Calculated properties

When Mn2Cd4CaO8 (space group Immm) is calculated with r²SCAN, the net magnetic moment is 0.00 μB/atom.
When VCsO3 (space group Pbcm) is calculated with PBE, the net magnetic moment is 0.00 μB/atom.
When IrHgTe2Cl (space group Pc) is calculated with r2SCAN+rVV10, the calculated band gap is 1.02 eV.
When Ni2RbCsF6 (space group Fm-3m) is calculated with r2SCAN+U, the volume is 14.2 Å³/atom.
When AgNaO2 (space group Cmcm) is calculated with r²SCAN, the formation energy is -0.74 eV/atom.
We ran r²SCAN on Be4Pt4Ca (space group I4/mmm) and found that its density is 11.44 g/cm³, its energy above competing phases is 81 meV/atom, its cohesive energy is 5.20 eV/atom and its states at Fermi level is 0.27 per eV per atom.
We ran PBE on V6Ta2Hf (space group I41/amd) and found that its volume is 15.5 Å³/atom.
When CuYBaS3 (space group Cmcm) is calculated with r2SCAN+rVV10, the formation energy is -2.01 eV/atom.
When HfCaO3 (space group Imma) is calculated with HSE06, the calculated least direct gap is 5.66 eV.
When Ni8Cs9O17 (space group C2/m) is calculated with r²SCAN, the density is 4.24 g/cm³, the energy above competing phases is 30 meV/atom and the cohesive energy is 3.98 eV/atom.
We ran r²SCAN on ZnBe4Ti5 (space group P4/mmm) and found that its net magnetic moment is 0.00 μB/atom.
When NiNbO4 (space group C2/m) is calculated with r2SCAN+U, the density is 4.90 g/cm³ and the states at Fermi level is 0.216 per eV per atom.